Computed values

Compound & Space group & Case & Method & Remark & E_surf [J/m²] \\
\hline
monoclinic LaTiO3 (lanthanum titanium trioxide) & C2/m & (0 0 1) surface, slab thickness = 5.8 Å & DFT-HSE06 & doubtful: it includes the strain energy of another functional's geometry & 1.39 \\